Simulation summary

formula; space group; theory; result; experiment
A-site-ordered perovskite Mn4CdCu3O12; -; DFT (r2SCAN); volume per atom 9.3 A^3/atom; -
HfSeS2; P2_1/m, No. 11; HSE06+D3; "calculated minimum direct energy gap 1.17 eV; volumetric mass density 6.42 g/cm³"; -
Be3S2O8Cl2; I-4, No. 82; hybrid DFT (HSE06); volume per atom 13.7 A^3/atom; -
Mg7Ca4N8; P3m1, No. 156; DFT (r2SCAN); "volumetric mass density 3.00 g/cm³; ΔE vs. competing phases 57 meV atom⁻¹; E_coh per atom 3.98 eV per atom"; -
RbInS2; I-4m2; DFT (r2SCAN); net magnetization 0.00 Bohr magnetons per atom; -
YNi2B2; C2/c; DFT-PBE; calculated energy band gap 0.00 eV; -
Rb2MgVF6; Pmma; DFT (r2SCAN); "volumetric mass density 3.73 g/cm³; ΔE vs. competing phases 80 meV atom⁻¹; E_coh per atom 4.55 eV per atom"; -
HgRbCl3; R-3c, No. 167; hybrid DFT (HSE06); calculated minimum direct energy gap 4.38 eV; -
U2NSe2; Pmmn, No. 59; DFT (r2SCAN); "maximum magnetic moment on an individual atom 2.59 μB; saturation magnetization 0.51 T; absolute value of the spin polarization at EF 82 %; energy gain of the FM state over the most stable alternative spin configuration 13 meV per magnetic atom"; -
Mg(SO3F)2·2H2O; P2_1/c, No. 14; r2SCAN+rVV10; "volumetric mass density 2.11 g/cm³; ΔE vs. competing phases 35 meV atom⁻¹; E_coh per atom 4.13 eV per atom"; -
TcAgCl6; C2, No. 5; HSE06+D3; volume per atom 22.3 A^3/atom; -
Rh3ScSi7; R-3c, No. 167; DFT (r2SCAN); "volumetric mass density 5.69 g/cm³; ΔE vs. competing phases 2 meV atom⁻¹; E_coh per atom 5.48 eV per atom; total density of states (TDOS) at EF 0.13 per eV per atom"; density 5.706 g/cm³ (from lattice constants, X-ray diffraction)